[PET-OMAD-S (machine-learned potential)] Ca3Mg2Au2P4 (P-3m1), +1.2% shear strain between [0001] and [1-100]: energy relative to the unstrained cell = 0.344 meV/atom, shear stress = 0.445 GPa
[GGA-PBEsol] monoclinic Pb4ZnSeTe4 (Cm): formation energy = -0.3 eV per atom